{"compound": "clean Cu(111)", "system": "surface Cu atom (bonded to H and 9 Cu; level with the adsorbate-free surface's top heavy atom; one of 3 alike) beside reacted GeH4 (split into GeH3 (on Cu) and H (on Cu)), adsorption density 1.14 nm⁻²", "method": "r2SCAN+rVV10", "remark": "other products may be lower", "bond length Cu-H [Å]": 1.73, "shortest bond length Cu-Cu [Å]": 2.50, "longest bond length Cu-Cu [Å]": 2.56}